Computed values

Q: What does PBEsol give for Mo3Ir2Ni (P-6m2)?
A: The atomic volume is 14 Å3/atom.

Q: What does PBEsol give for BaSrMgS2I2 (#63)?
A: The atomic volume is 30 Å3/atom.

Q: What does optB88-vdW give for SbGaCl6 (R-3)?
A: The hole eff. mass (directional harmonic avg.) is 1.497 m0.

Q: What does PBEsol give for MnHg3Se4 (P-43m) (spins ferromagnetic)?
A: The cell parameter a is 6.043 angstrom, the calculated density is 7.318 g/cc and the average nearest-neighbor distance is 2.555 angstrom.

Q: What does r²SCAN give for MoWN2 (P-6m2) (at 20 GPa)?
A: The atomic volume is 10 Å3/atom.

Task: estimate the PET-OMAD-S (machine-learned potential) result for LuYMg6 (#123) (remark: without LO-TO splitting).
Answer: highest Γ-point phonon frequency 219 cm^-1

Task: estimate the BLYP result for spinel CdCr2Se4 (#227).
Answer: total magnetic moment per atom 0.9 μB/atom
Measurements on it find a saturation moment per atom of 0.854 μB (spinel).

Q: What does r²SCAN give for Ba2HgAs2 (Cmc21)?
A: The atomic volume is 33 Å3/atom.

Q: What does WC give for Rh7Sn3 (#12) (+3% [010] uniaxial strain)?
A: The DOS within ~0.2 eV of EF is 0.774 states/eV per atom.

Task: estimate the CHGNet 0.3.0 (machine-learned potential) result for Ti2PtCuAl2 (#187) (-1.6% [1-100] uniaxial strain).
Answer: E_strained − E_unstrained 0.852 meV atom⁻¹ and tension-positive uniaxial stress -1.109 GPa

Task: estimate the HSE06+D3(BJ) result for C4H4GaI3N2 (#2) (under 2 GPa).
Answer: calculated lowest direct bandgap 3.216 eV

Q: What does MACE-MPA-0 (machine-learned potential) give for CuGa2SiO6 (#187) (remark: doubtful: it includes the strain energy of another functional's geometry)?
A: The formation energy from the elements is -1.7 eV per atom.

Q: What does SevenNet-l3i5 (machine-learned potential) give for Sr2NdRuO6 (#225)?
A: The formation energy from the elements is -2.3 eV per atom.

Q: What does MS0 give for Re3MoS4Te4 (#160) (remark: doubtful: it includes the strain energy of another functional's geometry)?
A: The formation energy from the elements is -0.4 eV per atom.

Q: What does PBEsol give for YAlCO (#166) (uniaxial strain ∥ [11-20]: -2.4%, transverse dimensions constant)?
A: The electron effective mass m* is 0.36 m0.

Task: estimate the HSE06 result for LaLuMn2Al6 (#225).
Answer: DOS within ~0.2 eV of EF 0.209 states/eV per atom